Simulation summary

At the LAK level, CsDyZnTe3 (Cmcm) (remark: 4f levels left out) shows a calculated band gap E_g of 1.89 eV. Experimentally, it has a band gap of 2.12 eV (orthorhombic, approximate).
According to G0W0@PBE, tetragonal thallium indium telluride (on the r2SCAN+rVV10 structure) has a calculated band gap E_g of 1.01 eV. Measurements on TlInTe2 (I4/mcm) find a band gap of 0.86 eV (indirect).